We ran DFT (r2SCAN) on orthorhombic Ca3Pd4In4 (space group Immm) and found that its average Bader volume per Ca atom is 14.5 Å3, its average Bader volume per Pd atom is 27.1 Å3 and its average Bader volume per In atom is 23.4 Å3. We ran DFT (r2SCAN) on orthorhombic PdSeO3 (space group Pnma) and found that its average Bader volume per Pd atom is 17.2 Å3, its average Bader volume per Se atom is 14.3 Å3 and its average Bader volume per O atom is 12.7 Å3. We ran DFT (r2SCAN) on hexagonal MgWB4 (space group P6/mmm) and found that its average Bader volume per Mg atom is 4.9 Å3, its average Bader volume per W atom is 12.1 Å3 and its average Bader volume per B atom is 9.3 Å3. We ran DFT (r2SCAN) on orthorhombic Y6InGa2 (space group Immm) and found that its average Bader volume per Y atom is 22.8 Å3, its average Bader volume per In atom is 47.7 Å3 and its average Bader volume per Ga atom is 32.7 Å3. When monoclinic MgFeO(PO4) (space group Cc) is calculated with r²SCAN+U, the average Bader volume per Mg atom is 5.2 Å3, the average Bader volume per Fe atom is 7.8 Å3, the average Bader volume per P atom is 2.8 Å3 and the average Bader volume per O atom is 14.5 Å3. We ran r²SCAN+U+rVV10 on monoclinic SrPb2CrCl8 (space group P2/m) and found that its average Bader volume per Sr atom is 19.6 Å3, its average Bader volume per Pb atom is 24.1 Å3, its average Bader volume per Cr atom is 11.8 Å3 and its average Bader volume per Cl atom is 33.2 Å3. When monoclinic Ca3LaRh2 (space group C2/m) is calculated with DFT (r2SCAN), the average Bader volume per Ca atom is 17.7 Å3, the average Bader volume per La atom is 25.7 Å3 and the average Bader volume per Rh atom is 41.2 Å3. When triclinic C14H14B2CuN2O8S4 (space group P-1) is calculated with r²SCAN+rVV10, the average Bader volume per S atom is 25.0 Å3. When monoclinic Sc6SeS5 (space group C2/m) is calculated with DFT (r2SCAN), the average Bader volume per Sc atom is 10.9 Å3, the average Bader volume per Se atom is 28.0 Å3 and the average Bader volume per S atom is 24.9 Å3. We ran DFT (r2SCAN) on rhombohedral CoIr2Pd (space group R-3m) and found that its average Bader volume per Co atom is 10.0 Å3, its average Bader volume per Ir atom is 15.5 Å3 and its average Bader volume per Pd atom is 13.7 Å3. When orthorhombic Hf4NiRu3 (space group Pmmm) is calculated with DFT (r2SCAN), the average Bader volume per Hf atom is 13.2 Å3, the average Bader volume per Ni atom is 16.9 Å3 and the average Bader volume per Ru atom is 21.2 Å3. When tetragonal Y5Rh4Pd (space group P4/mmm) is calculated with DFT (r2SCAN), the average Bader volume per Y atom is 14.7 Å3, the average Bader volume per Rh atom is 25.7 Å3 and the average Bader volume per Pd atom is 26.0 Å3. When hexagonal Ca3IrGa3Ge2 (space group P-62m) is calculated with DFT (r2SCAN), the average Bader volume per Ca atom is 13.4 Å3, the average Bader volume per Ir atom is 27.3 Å3, the average Bader volume per Ga atom is 18.4 Å3 and the average Bader volume per Ge atom is 28.7 Å3. We ran DFT (r2SCAN) on tetragonal LaAsO4 (space group I4_1/amd) and found that its average Bader volume per La atom is 17.8 Å3, its average Bader volume per As atom is 7.8 Å3 and its average Bader volume per O atom is 16.1 Å3. When hexagonal Cm(BF4)3 (space group P6_3/m) is calculated with DFT (r2SCAN), the average QTAIM atomic volume of Cm is 15.9 Å3, the average Bader volume per B atom is 1.0 Å3 and the average Bader volume per F atom is 14.5 Å3. We ran r²SCAN+rVV10 on CaIn2Se4 (space group Cmcm) and found that its average Bader volume per Ca atom is 14.1 Å3, its average Bader volume per In atom is 16.9 Å3 and its average Bader volume per Se atom is 31.2 Å3. We ran DFT (r2SCAN) on Ba2RhPt3Ga4 (space group P-4m2) and found that its average Bader volume per Ba atom is 23.8 Å3, its average Bader volume per Rh atom is 20.9 Å3, its average Bader volume per Pt atom is 25.9 Å3 and its average Bader volume per Ga atom is 15.2 Å3. When monoclinic Rb2InBr3 (space group C2/c) is calculated with r²SCAN+rVV10, the average Bader volume per Rb atom is 29.4 Å3, the average Bader volume per In atom is 34.7 Å3 and the average Bader volume per Br atom is 44.6 Å3. We ran DFT (r2SCAN) on Ag5In3 (space group C2/c) and found that its average Bader volume per Ag atom is 19.0 Å3 and its average Bader volume per In atom is 19.9 Å3. We ran r²SCAN+rVV10 on RbErBeSe3 (space group Cmcm) and found that its average Bader volume per Rb atom is 27.8 Å3, its average Bader volume per Er atom is 15.0 Å3, its average Bader volume per Be atom is 2.6 Å3 and its average Bader volume per Se atom is 37.8 Å3. When tetragonal VCoNi2 (space group P4/mmm) is calculated with DFT (r2SCAN), the average Bader volume per V atom is 9.1 Å3, the average Bader volume per Co atom is 11.5 Å3 and the average Bader volume per Ni atom is 11.5 Å3. When rhombohedral AgSnTe2 (space group R-3m) is calculated with r²SCAN+rVV10, the average Bader volume per Ag atom is 20.3 Å3, the average Bader volume per Sn atom is 23.1 Å3 and the average Bader volume per Te atom is 32.7 Å3. When Ag2MnInS4 (space group I-4) is calculated with DFT (r2SCAN), the average Bader volume per Ag atom is 21.7 Å3, the average Bader volume per Mn atom is 13.2 Å3, the average Bader volume per In atom is 18.8 Å3 and the average Bader volume per S atom is 27.3 Å3. When langasite-type La3Ga5ZrO14 is calculated with DFT (r2SCAN), the average Bader volume per La atom is 18.9 Å3, the average Bader volume per Ga atom is 8.4 Å3, the average Bader volume per Zr atom is 10.0 Å3 and the average Bader volume per O atom is 14.3 Å3.